| Crystal | System | Method | Shortest B–Ni interatomic distance [angstrom] | Shortest B–Al interatomic distance [angstrom] | Bader charge qB of the B impurity [e] | Δδn (normal expansion, relative to clean GB) [angstrom] |
|---|---|---|---|---|---|---|
| CsCl-type NiAl Σ3 (112)[11̄0] symmetric tilt boundary with interstitial B | 4.98 solute atoms per nm² | DFT-r2SCAN | 1.93 | 2.15 | -1.39 | 0.26 |